gas-phase reaction [Sr(Me-amd)2]2 → 2 Sr(Me-amd)2, Me-amd: N,N'-dimethylacetamidinato by ωB97M-V//PBE0-D3(BJ) (remark: not checked against measurements) → dissociation enthalpy at 298 K 191.1 kJ/mol, Gibbs energy of reaction at 298 K and 1 bar 136 kJ/mol, Gibbs energy of reaction at 500 K and 1 bar 96 kJ/mol, Gibbs energy of reaction at 700 K and 1 bar 56 kJ/mol